Calculations on the point defect Zr_Hf in ferroelectric orthorhombic HfO₂ (with the pure elements as reservoirs) with r2SCAN with HSE06 band edges (remark: not checked against measurements) yield a formation energy with the Fermi level at midgap of 0.17 eV and a favored charge state for the Fermi level at the gap center of 0.00 e.

Calculations on Sn on P's site in zinc-blende AlP in F-43m (with the pure elements as reservoirs) with HSE (remark: not checked against measurements) yield a formation energy with the Fermi level at midgap of 3.55 eV, a favored charge state for the Fermi level at the gap center of 0.00 e, an E_form at the VBM (q = +2) of 2.79 eV, an E_form at the VBM (q = +1) of 2.86 eV, an E_form at the VBM (q = 0) of 3.55 eV and an E_form at the VBM (q = -1) of 4.78 eV.

Calculations on the point defect Znᵢ in zinc-blende AsIn in F4̄3m (with the pure elements as reservoirs) with r2SCAN+rVV10 with HSE06 band edges (remark: a lower state may be missing; not checked against measurements) yield a formation energy with the Fermi level at midgap of 0.72 eV and a favored charge state for the Fermi level at the gap center of 2 e.

With rev-vdW-DF2 with HSE06 band edges, we obtain for the point defect Naᵢ in C in Fd3̄m (with the pure elements as reservoirs) (remark: a lower state may be missing; not checked against measurements) a formation energy with the Fermi level at midgap of 17.28 eV and a favored charge state for the Fermi level at the gap center of 1 e.

With HSE, we obtain for the point defect Fe_Ga in ordered Ga₀.₁₂₅Al₀.₈₇₅N in Cm (an ordered alloy, with the pure elements as reservoirs) (remark: a hybrid suits this metal reservoir poorly; not checked against measurements) a formation energy with the Fermi level at midgap of 1.11 eV, a favored charge state for the Fermi level at the gap center of 0.00 e, an E_form at the VBM (q = +1) of 0.76 eV, an E_form at the VBM (q = 0) of 1.11 eV and an E_form at the VBM (q = -1) of 4.40 eV.

Calculations on the point defect Sb_Se in monoclinic As₂Se₃ in P2₁/c (on the 4e site with 2 As neighbours at a mean 2.45 Å, with the pure elements as reservoirs) with rev-vdW-DF2 with HSE06 band edges (remark: not checked against measurements) yield a formation energy with the Fermi level at midgap of 1.03 eV and a favored charge state for the Fermi level at the gap center of -1 e.

Calculations on the point defect S_Se in 2H-Se₂W in P6₃/mmc (with the pure elements as reservoirs) with rev-vdW-DF2 with HSE06 band edges (remark: not checked against measurements) yield a formation energy with the Fermi level at midgap of -0.47 eV and a favored charge state for the Fermi level at the gap center of 0.00 e.

Calculations on the point defect S_N in Al₇BN₈ in Cm (an ordered alloy, on the 2a site with 1 B + 3 Al neighbours at a mean 1.83 Å, with the pure elements as reservoirs) with r2SCAN with HSE06 band edges (remark: a lower state may be missing; not converged with the cell's size; not checked against measurements) yield a formation energy with the Fermi level at midgap of 1.89 eV and a favored charge state for the Fermi level at the gap center of 1 e.

Calculations on the point defect Br_O in alpha-NbO₂ in I4₁/a (on the 16f site with 3 Nb neighbours at a mean 2.04 Å, with the pure elements as reservoirs) with HSE (remark: a lower state may be missing; not checked against measurements) yield a formation energy with the Fermi level at midgap of 5.49 eV, a favored charge state for the Fermi level at the gap center of 1 e, an E_form at the VBM (q = +1) of 4.74 eV and an E_form at the VBM (q = 0) of 5.79 eV.

Calculations on Zr on La's site in hexagonal La2O3 in P-3m1 (with the pure elements as reservoirs) with HSE (remark: a lower state may be missing; a hybrid suits this metal reservoir poorly; not checked against measurements) yield a formation energy with the Fermi level at midgap of -0.22 eV, a favored charge state for the Fermi level at the gap center of 1 e and an E_form at the VBM (q = +1) of -2.86 eV.

Calculations on the point defect Ce_Zn in B4 OZn (with the pure elements as reservoirs) with HSE (remark: a hybrid suits this metal reservoir poorly; not checked against measurements) yield a formation energy with the Fermi level at midgap of -5.05 eV, a favored charge state for the Fermi level at the gap center of 2 e, an E_form at the VBM (q = +2) of -7.59 eV and an E_form at the VBM (q = +1) of -6.22 eV.

Calculations on Pt on Si's site in 4H-SiC in P63mc (on the 2b site with 4 C neighbours at a mean 1.89 Å, with the pure elements as reservoirs) with r2SCAN with HSE06 band edges (remark: not checked against measurements) yield a formation energy with the Fermi level at midgap of 5.36 eV and a favored charge state for the Fermi level at the gap center of 0.00 e.

With rev-vdW-DF2 with HSE06 band edges, we obtain for the point defect Sb_Zr in ordered PbZr₀.₅Ti₀.₅O₃ in R3m (with the pure elements as reservoirs) (remark: not checked against measurements) a formation energy with the Fermi level at midgap of 6.35 eV and a favored charge state for the Fermi level at the gap center of 1 e.

With rev-vdW-DF2 with HSE06 band edges, we obtain for the point defect Bᵢ in zinc-blende GaSb in F4̄3m (with the pure elements as reservoirs) (remark: an unsure finite-size correction; a lower state may be missing; the guest may have taken a host atom's site; not checked against measurements) a formation energy with the Fermi level at midgap of 3.20 eV and a favored charge state for the Fermi level at the gap center of 1 e.

With rev-vdW-DF2 with HSE06 band edges, we obtain for interstitial Mo in FeSi-type RuSi in P213 (with the pure elements as reservoirs) (remark: an unsure finite-size correction; a lower state may be missing; not checked against measurements) a formation energy with the Fermi level at midgap of 6.75 eV and a favored charge state for the Fermi level at the gap center of 2 e.

With HSE, we obtain for the point defect Bᵢ in periclase (MgO) (with the pure elements as reservoirs) (remark: a lower state may be missing; not checked against measurements) a formation energy with the Fermi level at midgap of 3.98 eV, a favored charge state for the Fermi level at the gap center of 3 e, an E_form at the VBM (q = +3) of -5.83 eV, an E_form at the VBM (q = 0) of 8.00 eV and an E_form at the VBM (q = -1) of 13.25 eV.